Simulation summary

- OH-terminated α-cristobalite SiO2(101) with 4.9 single Si-OH groups per nm², band of the rock of CH2 bonded to C and N (mixed with the rock of CH3 bonded to C; 2 modes per cell) at the reacting site after the step O-H* + SiMe3(NEt2) → O-SiMe2(NEt2)* + CH4, in-plane cell area of 1.6 nm²: DFT-PBEsol (remark: such values missed their lab check in r2SCAN+rVV10; the product may have lower forms) intensity-weighted average harmonic wavenumber 768 cm⁻¹